| formula | space group | system | theory | remark | result |
|---|---|---|---|---|---|
| Nb2AlC | R3m | - | DFT-HSE06 | - | electronic density of states near the Fermi level (within about 0.2 eV) 0.317 states/eV per atom; mean Fermi velocity ⟨v_F⟩ 6.032 10⁵ m/s |
| Na2Al2STeSe2 | C2 | on the lattice of Ag2Al2STeSe2 | DFT-HSE06 | - | theoretical bandgap 3.78 eV |
| Mg6CdZnS8 | P4/mmm | - | DFT-r2SCAN | - | formation energy -1.44 eV atom⁻¹ |
| ordered Hf0.5Zr1.5N | Amm2 | - | DFT-r2SCAN | - | lattice constant a 3.290 Å; b-axis lattice constant 7.661 Å; length of lattice vector c 7.592 Å; crystallographic density D_x 8.335 g/cm^3; mean nearest-neighbour distance 2.249 Å |
| LuPb | Cmcm | - | DFT-r2SCAN | - | lowest ω_opt(Γ) (< 0 if imaginary) 30.85 cm^-1 |
| Al6P2AsSb3 | P3m1 | at the lattice parameters of Ga6P2AsSb3 | HISS+SOC | - | theoretical lowest direct bandgap 1.229 eV |
| TiGe | Immm | - | DFT (LDA) | - | electronic density of states near the Fermi level (within about 0.2 eV) 0.710 states/eV per atom |
| BaSrPtSi | R3m | - | DFT-PBEsol | - | compression modulus 22 GPa |
| InAl4SbAs4 | R3m | - | HSEsol+SOC | - | theoretical lowest direct bandgap 1.182 eV |
| Hg3CdS2Se2 | Cmm2 | - | DFT-r2SCAN | - | volume per atom 27.6 Å^3/atom |
| WMoIrPt | Pmmm | - | DFT (LDA) | - | electronic density of states near the Fermi level (within about 0.2 eV) 0.608 states/eV per atom; mean Fermi velocity ⟨v_F⟩ 4.915 10⁵ m/s |
| chalcopyrite ZnSnN2 | I-42d | +1% biaxial strain in the (001) plane, other dimensions held | PET-MAD-S 1.6 (machine-learned potential) | without LO-TO splitting | ω_max(Γ) 640 cm^-1 |
| LaNiGe | I4_1md | - | DFT-r2SCAN | - | electronic density of states near the Fermi level (within about 0.2 eV) 0.716 states/eV per atom |
| TaTiVN3 | P-6 | - | DFT-PBEsol | - | lowest ω_opt(Γ) (< 0 if imaginary) 199.1 cm^-1; ab-plane electron-phonon resistivity at 300 K 32.26 μΩ cm; phonon-limited resistivity along the c axis at 300 K 19.39 μΩ cm; λ 0.275; electron mean free path at 300 K 8.730 nm |
| La5C | R-3m | - | rVV10 | - | volume per atom 32.9 Å^3/atom |
| Si3GeN4O2 | P1 | - | MS1 | - | volume per atom 12.4 Å^3/atom |